B2GP-PLYP-D3(BJ)//ωB97X-D3(BJ) predicts that the reaction AlH2(NiPr2)(g) → AlH(NiPr2)(g) + H(g) (remark: not checked against measurements) has a BDE(0 K) of 3.55 eV.
DFT (r2SCAN) gives the Na_Al defect in YAG (Al5Y3O12) (16a site, CN = 6 (O), d_avg = 1.92 Å) a closest sodium–oxygen distance, charge state 0 of 2.08 Å, a Na displacement from the ideal lattice site, charge state 0 of 0.28 Å, a closest sodium–oxygen distance, charge state -1 of 2.18 Å, a Na displacement from the ideal lattice site, charge state -1 of 0.02 Å, a closest sodium–oxygen distance, charge state -2 of 2.19 Å and a Na displacement from the ideal lattice site, charge state -2 of 0.00 Å.
hybrid DFT (HSE06) gives an O vacancy with added F near the interface of SiO2 on the polar faces of GaN (0.7 Å into the amorphous SiO2 from interface 1, the Ga face, (0001), of GaN against SiO2) (remark: one site in one model) a net spin magnetic moment in charge state 0 of 1 Bohr magnetons, a nearest-neighbour distance of the F atom (F–Si), q = 0 of 1.678 Å, a q_IAO(F), charge state 0 of -0.47 e and a largest atomic Hirshfeld spin population, on Ga, charge state 0 of 0.53 Bohr magnetons.
DD-PBE0 gives an interstitial N2 molecule in amorphous In-Zn oxide (In:Zn = 1:3) (at a site beside a void where it rests at charge 0 as an N2 molecule, with N bonded to no metal, and N bonded to no metal, Fermi level at the conduction band minimum, against N2 gas) (remark: a learned potential made the glass; not checked against measurements; without dispersion; one site in one model) an E_form, charge state 0 of 1.97 eV.
HSE06-D3(BJ)//r2SCAN+rVV10 predicts that the etch step *Ti + *OH + HF(g) → *Ti-F + H2O(g) (HF turning OH into H2O; once the site has reacted with 1 HF) on bare anatase TiO2(101) (1.16 nm² cell) (remark: not checked against measurements) has a ΔE_ads before reaction (negative if bound) of -0.71 eV, an E_rxn, isolated reactants to isolated products of -0.07 eV and an energy of the adsorbed product state with respect to the separated reactants of -0.97 eV.
HSE06-D3(BJ)//r2SCAN+rVV10 predicts that the reaction C3H9OSi* + H* → C3H10OSi at a full inhibitor layer of (dimethylamino)trimethylsilane (bound by SiMe3(NMe2) + H* → SiC3H9* + C2H7N; 2.8 per nm²) on amorphous SiO2 surface bearing 4.1 OH groups per nm² (1.45 nm² of surface per supercell) (remark: r2SCAN+rVV10 missed its lab check on layers' densities and losses; one patch of a glass that a learned potential made; the slab has a lower form) has a ΔE_rxn (adsorbed products) of 1.56 eV, a ΔE_rxn (separated products) of 2.31 eV and an energy required to desorb the gaseous product of 0.74 eV.
HISS gives an N dangling bond (backed by two Si and one Ga) with added H near the interface of Si3N4 on the polar faces of GaN (1.4 Å into the amorphous Si3N4 from interface 1, the Ga face, (0001), of GaN against Si3N4) (remark: one site in one model; a lower structure may be missing; not checked against measurements) an energy of reaction for passivation, with the atomic chemical potential fixed by H2 molecules and EF at the centre of the GaN band gap (negative if energy is released) of -1.75 eV.
transition-state theory on optB88-vdW//r2SCAN+rVV10 predicts that the reaction Ru(tmm)(CO)3 → Ru(tmm)(CO)2* + CO* (Ru(tmm)(CO)3 = tricarbonyl(trimethylenemethane)ruthenium) at a full inhibitor layer of pentanenitrile (bound by BuCN → C5H8N* + ½ H2; 2.5 per nm²), less one molecule per cell, on bare Ru(0001) (1.57 nm² cell, gas at 10 Pa) (remark: not checked against measurements; a higher saddle may lie on the way; an unconfirmed saddle; the inhibitors move aside, over an unknown barrier; with estimated vibrations) has a log10(k/s⁻¹) from the adsorbed state at 250 °C of 10.1.